Calculations on one Pb atom on free-standing monolayer 1H-MoTe2 with O in place of one Te of the upper face (where it lands from above, in a periodic sheet of 63 atoms) with r²SCAN+rVV10 yield an E_HOMO − E_vac (atom side) of -4.08 eV and a lowest unoccupied level relative to vacuum on the atom side of -3.72 eV. With HSE06+rVV10 on r²SCAN+rVV10 geometries, we obtain for single Zn atom on Te-deficient freestanding monolayer 1H-MoTe2, one Te atom removed from the top surface (at its adsorption site for approach from above, sheet supercell of 62 atoms) an E_HOMO − E_vac (atom side) of -5.26 eV and a lowest unoccupied level relative to vacuum on the atom side of -4.06 eV. With r²SCAN+rVV10, we obtain for one Nb atom on free-standing monolayer 1H-MoTe2 with O in place of one Te of the upper face (where it lands from above, in a periodic sheet of 63 atoms) an E_HOMO − E_vac (atom side) of -4.18 eV and a lowest unoccupied level relative to vacuum on the atom side of -3.81 eV.